[hybrid DFT (HSE06)] Cu₄Au [I4/m]: calculated electronic band gap = 0.00 eV